Simulation summary

Compound	Space group	Case	Method	Remark	Result
AlInCs2Br4Cl2	No. 139	(100) surface, 15.8 Å film	WC	doubtful: the cells may differ in a second way, such as a distortion that only some of them made, so their differences needn't come from the stated change	electron affinity 2.5 eV
TiZrSi2	No. 31	V_Si (q = 0) (next to 2 Si, 4 Ti and 3 Zr), 32-atom cell	PBEsol	-	electronic DOS in a window of about ±0.4 eV centered on the Fermi energy 0.514 states/eV per atom
Mo2WTa2	No. 12	-	PBEsol	-	cell volume per atom 16 Å³/atom
AlBaSiH	No. 156	(11-20) surface, 6.5 Å film	PBEsol	-	extent of the slab's atomic coordinates along the surface normal 6.627 Å; shortest interatomic distance 1.669 Å
GaInSSe	No. 8	-	PET-OMAD-S+D3(BJ) (machine-learned potential)	-	lowest zone-centre optic mode frequency (negative when imaginary) 42.30 cm-1
Au6SnGe	Pmm2	-	PBEsol	-	lattice parameter a 4.828 Å; b 5.918 Å; c-axis length 4.999 Å
Th2CoN3	Immm	(100) surface, 5.3 Å film	PBEsol	-	electronic DOS in a window of about ±0.2 eV centered on the Fermi energy 0.664 states/eV per atom
ZnIn2	I4/mcm	(101) surface, 8.6 Å film	LDA	-	vacuum work function 4.2 eV
NiFe4	-	(100)-oriented film, about 12 Å thick ({211} on the underlying cubic axes), with Ru for the outermost Fe	r2SCAN	doubtful	vacuum work function 4.6 eV
TaHfS2Se2	-	nanosheet	RPBE	-	vacuum work function 4.9 eV
CoFeNb8Si2	No. 89	-	MACE-MPA-0 (machine-learned potential)	-	cell volume per atom 16 Å³/atom
MoW4C5	No. 8	V_C (q = 0) (site 5 of 5), 30-atom cell, from the pure elements	r2SCAN	-	formation enthalpy 2.8 eV
chalcopyrite MgSiP2	I-42d	-	optB88-vdW	-	formation enthalpy -0.5 eV/atom
Zr2AlN3	I4/mmm	(001) surface, 20.0 Å film	revPBE	doubtful: it includes the strain energy of another functional's geometry	specific surface energy 1.5 J/m²
Si2N2O	Cmc21	neutral N vacancy, 30-atom cell	PBEsol	-	total spin moment per cell 1 Bohr magnetons; highest spin moment of any atom 0.051 Bohr magnetons
zinc-blende InSb	F-43m	Ge substituting for Sb, 1 in 16	r2SCAN+rVV10	doubtful	substitutional energy 0.8 eV